First-principles data

TiRuO4 (Cmmm), +1.5% biaxial strain in the (100) plane
functional: PBE
longest O–neighbour distance in the first coordination sphere: 2.050 Å
strain along the (100) plane normal: -0.496 %

ZrGe2SiO8 (No. 65), +1.6% isotropic strain within the (001) plane
functional: rigid-ion Morse (force field)
strain energy per atom: 7.835 meV/atom
average in-plane stress (tensile positive): 7.586 GPa

ordered InSb0.25As0.75 (No. 215), +2% isotropic strain within the (001) plane
functional: GFN1-xTB (tight binding)
volume per atom: 29.9 Å³/atom

chromium thiophosphate (No. 12), spins antiparallel between neighbouring (110) planes
functional: rev-vdW-DF2
magnetic moment per atom: 0.00 Bohr magnetons per atom

Mn3Rh2Al3 (P-6m2)
functional: PBE
magnetic moment per atom: 1.33 Bohr magnetons per atom

GeSi2O6 (C222), +1.6% biaxial strain in the (001) plane, other dimensions held
functional: HSE06@PBE
calculated smallest direct gap: 6.490 eV

ordered Ge0.75Si0.25O2 (No. 65), +1% isotropic strain within the (100) plane
functional: PBE
minimum optical phonon frequency ω_min at the Γ point (imaginary modes negative): 173.7 cm^-1
average ε_∞: 4.333
long-wavelength refractive index n_∞ averaged over polarisation directions: 2.082

NiK2O2 (No. 139)
functional: PBE+U
max. atomic spin moment m_s: 1.593 μB

ZrHfGe2O8 (No. 8)
functional: r²SCAN
remark: doubtful: it includes the strain energy of another functional's geometry
formation energy per atom: -2.69 eV per atom

LuScTa2O8 (C2), -3% biaxial strain in the (001) plane, other dimensions held
functional: PBE
remark: doubtful
strain energy per atom: 25.19 meV/atom

SrCaZrTiO6 (I-4), +2% uniaxial strain along [100], other dimensions held
functional: LDA
average distance from each atom to its closest neighbor: 2.065 Å
shortest Ti–neighbor distance in the first coordination shell: 1.938 Å
longest Ti–neighbour distance in the first coordination sphere: 1.957 Å

siegenite (Ni2CoS4)
functional: PET-MAD-S 1.6 (machine-learned potential)
volume per atom: 14.5 Å³/atom

LiPt2Sn (Fm-3m)
functional: PET-MAD-S 1.6 (machine-learned potential)
volume per atom: 15.6 Å³/atom

WSiC2 (P63mc)
functional: PBE
formation energy per atom: 0.28 eV per atom

SnHfO4 (No. 65)
functional: PBEsol
static ε_r: 16.9

C14 Laves phase NbFe2 (P63/mmc), -4.5% biaxial strain in the (0001) plane
functional: LDA
remark: doubtful
density of states N(E) averaged over approximately E_F ± 0.4 eV: 1.264 states/eV per atom
spin polarization P close to the Fermi level: 8.19 %
max. atomic spin moment m_s: 0.615 μB

Ruddlesden-Popper barium orthoplumbate
functional: PET-OMAD-S (machine-learned potential)
minimum optical phonon frequency ω_min at the Γ point (imaginary modes negative): 58.22 cm^-1

HgBaO2 (No. 166), [1-100] axis strained by +2.4%, remaining dimensions unchanged
functional: HSE06@PBE
calculated smallest direct gap: 4.207 eV

ordered Hg0.5Zn0.5Se (No. 156)
functional: PBE+D3(BJ)
volume per atom: 26.2 Å³/atom

BaNaF3 (No. 221)
functional: PBEsol
elastic stiffness coefficient c44: 19.91 GPa
Poisson's ratio ν_H in the Hill approximation: 0.279
polycrystalline longitudinal sound velocity: 4.668 km/s
v_t (polycrystal): 2.585 km/s
Θ_D (elastic): 348.5 K

ZnMgSSe (No. 156)
functional: PBE+D3(BJ)
minimum optical phonon frequency ω_min at the Γ point (imaginary modes negative): 64.56 cm^-1

CsAuLiCl3 (Ama2)
functional: PET-MAD-S 1.6 (machine-learned potential)
volume per atom: 28.8 Å³/atom

Cu3Pt2Co3 (No. 99)
functional: PBEsol
volume per atom: 12.1 Å³/atom

PdCrOSe (No. 6)
functional: SCAN
magnetic moment per atom: 0.00 Bohr magnetons per atom